First-principles data

MACE-MPA-0+D3(BJ) (machine-learned potential) run on SrBaHf2O6 (P4/mmm) finished: formation energy = -3.6 eV per atom
DFT (PBEsol) run on AlGaN2 (P3m1, no. 156) (remark: without LO-TO splitting) finished: highest zone-center phonon = 700 cm⁻¹
DFT (LDA) run on PdPtCo2O4 (C2/m) finished: shortest distance from Co to its first shell of neighbours = 1.862 Å, longest distance from Co to its first shell of neighbours = 1.871 Å
DFT (PBEsol) run on TiNiGePb (Pmn2_1, no. 31) finished: volume = 18 Å³ per atom
PBE+D3(BJ) run on CsCl (Fm-3m, no. 225), constrained to the RbCl lattice finished: static dielectric constant = 5; vs experiment: unstrained CsCl (Pm-3m): static permittivity 7.2 (table mostly at 300 K)
DFT (PBE) run on Ba3ZrPbSnO9 (Amm2, no. 38) finished: density = 7.056 g/cm³, mean distance to the nearest neighbour = 2.265 Å, lattice constant a = 4.255 Å, lattice constant b = 5.988 Å, lattice constant c = 17.98 Å, mean distance from the Pb site to its 6 nearest neighbours = 2.163 Å
SevenNet-l3i5 (machine-learned potential) run on Au2In (P6_3/mmc, no. 194) finished: formation energy = -0.1 eV per atom
rigid-ion Morse (force field) run on SnSi3O8 (Cmmm, no. 65), shear strain of +1.12% between the [010] and [001] directions finished: energy relative to the unstrained cell = 0.177 meV/atom, shear stress = 0.565 GPa
DFT (PBE) run on CdSn5O6 (Cm, no. 8) finished: formation energy = -1.2 eV per atom
DFT (PBEsol) run on LaCd2Ge2 (P-3m1) finished: density = 6.994 g/cm³, mean distance to the nearest neighbour = 2.780 Å, lattice constant a = 4.453 Å, lattice constant c = 7.037 Å, mean distance from the Cd site to its 4 nearest neighbours = 2.733 Å
DFT (PBE) run on Cd2SnS2Se (P3m1, no. 156) finished: volume = 29 Å³ per atom
DFT (LDA) run on GaAlAsSb (P3m1, no. 156), +1.6% strain applied along the [0001] axis finished: calculated band gap = 0.3 eV